Calculated properties

Calculations on a Si dangling bond (backed by three Si) with added NH2 near the interface of HfO2 on Si(001) (0.6 Å into the Si from interface 1, the upper (001) face of Si against HfO2) with r2SCAN (remark: one site in one model; the site was built around H, so may be tight; a lower structure may be missing; the passivant also bonds to other atoms; not checked against measurements) yield a passivation reaction energy (negative if exothermic) exchanging atoms with N2 molecules and H2 molecules (Fermi level at mid-gap of Si) of -1.75 eV and a passivation reaction energy (negative if exothermic) from NH3, releasing 1/2 H2 (Fermi level at mid-gap of Si) of -0.76 eV.

Calculations on the point defect Na$_{\mathrm{Mo}}$ in MoSi$_2$ [I4/mmm, tetragonal] (chemical potentials bounded by the elemental phases or spontaneous vacancy formation, competing compounds not considered) with PBEsol on r2SCAN geometries (remark: not checked against measurements; may not be converged with the cell's size) yield a solution energy (Mo-rich, Na from bulk Na) of 4.80 eV and a solution energy (Si-rich, Na from bulk Na) of 3.00 eV.

With rev-vdW-DF2, we obtain for WO(OH)Cl2 adsorbed on Si-terminated tetragonal WSi2(112) (remark: the surface itself rearranges) a net Bader charge on the adsorbate of -2.37 e, a work function change on adsorption (one adsorbate per 1.24 nm²) of 0.40 eV and a highest harmonic wavenumber of the adsorbate of 3403 cm-1.

With PBEsol on HSE06 geometries, we obtain for the Mg$_{\mathrm{Al}}$–H$_{\mathrm{i}}$ pair in α-Al$_2$O$_3$ [R$\bar{3}$c, rhombohedral] (charge +1, spin 1/2, about C1 symmetry, nucleus: Al with 6 O at 1.85 to 1.95 Å, 1.92 Å from the atom with the most spin) (remark: this charge is never the stable one) a quadrupole coupling eQVzz/h of ²⁷Al of 2.75 MHz and a net spin on the atom (in its Voronoi cell) of -0.003 electrons.

With r2SCAN+rVV10, we obtain for GaN(0001) having three Ga–NH$_2$ and one Ga–NH$_3$ per four top-layer Ga atoms, with 1.0 Ga–NH$_2$ per nm² then converted to Ga–F (A = 1.05 nm² per surface cell) (remark: from a provisional projection; the polar slab has an unscreened field) a mean ICOHP of the intact back bonds to N before the modification (surface Ga bonded to 1 F of the added atoms) of -5.63 eV and a mean ICOHP of the intact back bonds to N after the modification (surface Ga bonded to 1 F of the added atoms) of -5.98 eV.

With transition-state theory on optB88-vdW//r2SCAN+rVV10, we obtain for bis(ethylcyclopentadienyl)ruthenium adsorbed on a full inhibitor layer of acetylacetone (enol) (bound by Hacac + OH* → C5H7O2* + H2O; 3.3 per nm²), less one molecule per cell, on amorphous HfO$_2$ surface with an OH density of 6.7 nm⁻² (1.19 nm² surface unit cell, gas-phase pressure of 10 Pa) (remark: not checked against measurements; crowded by its periodic images; one patch of a glass that a learned potential made; with estimated vibrations) a log10 of the equilibrium fractional coverage by the intact molecule, ignoring reactions (250 °C) of -5.2.

With RPBE//rev-vdW-DF2, we obtain for the surface reaction Al(CH$_3$)$_3$Cl(ads) + MoOCl$_3$(ads) → Al(CH$_3$)$_2$Cl(ads) + MoO(CH$_3$)Cl$_3$(ads) on Mo(321) (remark: only an estimate, as no saddle converged; further bonds break past the saddle) an activation barrier from the separately adsorbed reactants of 0.76 eV.

Calculations on gaseous CCl3F3Si (SMILES FC(F)(F)[Si](Cl)(Cl)Cl) (from the crystal with space group C2/m, 2 formula units per primitive cell) with rev-vdW-DF2 yield a dipole moment of 1.40 D, a lowest harmonic wavenumber of 40 cm-1, a mean Si-Cl bond length of 2.028 Å and a mean Si-C bond length of 1.935 Å.